the reaction H2O2 + Al(OH)2(NH2)(H2O) → Al(OH)2(ONH2)(H2O) + H2O in aqueous solution (undissociated molecules at 1 mol/L in pure water, no explicit solvent) was studied in DLPNO-CCSD(T)/CBS//B3LYP-D4 plus ωB97M-V/SMD solvation (remark: checked against only a few measurements), where its Gibbs free energy change for the reaction at 25 °C equals -93.2 kJ mol⁻¹.
Within ωB97M-V/SMD//B3LYP-D4, the conversion of H2O + ZrF3(OSi(OH)3) to Si(OH)4 + ZrF3(OH) in water (undissociated molecules at 1 mol/L in pure water, no explicit solvent) (remark: checked against only a few measurements) is found to have a Gibbs free energy change for the reaction at 25 °C of 2.9 kJ mol⁻¹ and a ΔE_elec of reaction of 30.3 kJ mol⁻¹.
Within ωB97M-V/SMD//B3LYP-D4, the reaction between H3PO4 and In(OH)2(OInCl2(H2O))(H2O) forming P(O)(OH)2(OInCl2(H2O)) and In(OH)3(H2O) in aqueous solution (undissociated molecules at 1 mol/L in pure water, no explicit solvent) (remark: checked against only a few measurements) is found to have a Gibbs free energy change for the reaction at 25 °C of 1.4 kJ mol⁻¹ and a ΔE_elec of reaction of 7.6 kJ mol⁻¹.
Within ωB97M-V/C-PCM//B3LYP-D4, the reaction HCl + Zn(OH)(SeH)(H2O)2 → ZnCl(OH)(H2O)2 + SeH2 in aqueous solution (undissociated molecules at 1 mol/L in pure water, no explicit solvent) (remark: checked against only a few measurements) is found to have a Gibbs free energy change for the reaction at 25 °C of -39.8 kJ mol⁻¹.